Simulation summary

Crystal & Space group & Theory & Theoretical direct band gap [eV] \\
\hline
Al$_2$AsGaP$_2$ & Imm2 & r²SCAN & 1.974 \\